Calculated properties

A Zn atom (bonded to 4 O at 1.95 to 2.18 Å) in a-GaZnO (Ga:Zn = 1:2) (pristine, quenched model 4) was studied in r2SCAN with semicore states (remark: such values missed their lab check; a learned potential made the glass), where its C_Q(⁶⁷Zn) equals 20.4 MHz.
A Ga atom (bonded to 4 O; 2.26 Å from the defect) at interstitial H (charge +1; as a hydroxyl; nearest metals Ga at 2.3 Å, Zn at 2.3 Å, Zn at 2.7 Å, Ga at 2.8 Å and In at 3.0 Å) in amorphous InGaZnO4 of low density (5.53 g/cm³) was studied in HSE06 on r2SCAN geometries (remark: such values missed their lab check; a learned potential made the glass), where its C_Q(⁷¹Ga) equals 22.0 MHz.